DFT results

According to r2SCAN meta-GGA, Ti₃Co₂Ga₃ (space group P6̄2m) has a nearest neighbours (Ti–Co) of 2.49 Å and a nearest neighbours (Co–Ga) of 2.60 Å.
At the r2SCAN meta-GGA level, ScTiN₂ (space group P4/mmm) shows a nearest neighbours (Sc–N) of 2.17 Å and a nearest neighbours (Ti–N) of 2.17 Å.
At the r2SCAN meta-GGA level, ScCuIn (space group Pmma) shows a nearest neighbours (Cu–Cu) of 2.50 Å, a nearest neighbours (Cu–In) of 2.66 Å and a nearest neighbours (Sc–Cu) of 2.73 Å.
At the r2SCAN meta-GGA level, VRhB₃ (space group Cmcm) shows a nearest neighbours (B–B) of 1.72 Å, a nearest neighbours (Rh–B) of 2.15 Å and a nearest neighbours (V–B) of 2.31 Å.
At the r2SCAN+rVV10 level, Cu₂FeInTe₄ (space group I4̄) shows a nearest neighbours (Cu–Te) of 2.56 Å, a nearest neighbours (Fe–Te) of 2.60 Å and a nearest neighbours (In–Te) of 2.80 Å.
According to r2SCAN+rVV10, Rb₈O₃Cl₂ (space group C2/m) has a nearest neighbours (Rb–O) of 2.68 Å and a nearest neighbours (Rb–Cl) of 3.27 Å.
According to r2SCAN meta-GGA, Co₂ZnB (space group C2/m) has a nearest neighbours (B–B) of 1.81 Å, a nearest neighbours (Co–B) of 1.99 Å and a nearest neighbours (Zn–B) of 2.44 Å.
According to r2SCAN meta-GGA, Y9AlSi3S21 (space group R3) has a nearest neighbours (Si–S) of 2.10 Å, a nearest neighbours (Al–S) of 2.40 Å and a nearest neighbours (Y–S) of 2.65 Å.
At the r2SCAN meta-GGA level, Co₃P₂ (space group P4̄m2) shows a nearest neighbours (Co–P) of 2.14 Å.
At the r2SCAN meta-GGA level, BaSr2LaIn4 (space group R-3m) shows a nearest neighbours (La–In) of 3.37 Å, a nearest neighbours (Sr–In) of 3.47 Å and a nearest neighbours (Ba–In) of 3.60 Å.
At the r2SCAN meta-GGA level, Zr₂Ag (space group Cmcm) shows a nearest neighbours (Zr–Ag) of 2.97 Å and a nearest neighbours (Zr–Zr) of 3.10 Å.
According to r2SCAN meta-GGA, Y₅Cu₄Au (space group P4/mmm) has a nearest neighbours (Y–Cu) of 3.00 Å and a nearest neighbours (Y–Au) of 3.08 Å.
According to r2SCAN+rVV10, Bi₃Se₄Br (space group C2/m) has a nearest neighbours (Bi–Se) of 2.72 Å and a nearest neighbours (Bi–Br) of 3.27 Å.
At the r2SCAN meta-GGA level, La2TiPd3Ge4 (space group P-4m2) shows a nearest neighbours (Pd–Ge) of 2.53 Å, a nearest neighbours (Ti–Ge) of 2.61 Å and a nearest neighbours (La–Pd) of 3.28 Å.
According to r2SCAN meta-GGA, K6BiF12 (space group R-3) has a nearest neighbours (Bi–F) of 2.01 Å and a nearest neighbours (K–F) of 2.52 Å.
According to r2SCAN meta-GGA, Ca₁₀Pt₇Ge₃ (space group P6₃/mcm) has a nearest neighbours (Pt–Ge) of 2.47 Å, a nearest neighbours (Ca–Pt) of 2.90 Å and a nearest neighbours (Ca–Ge) of 3.12 Å.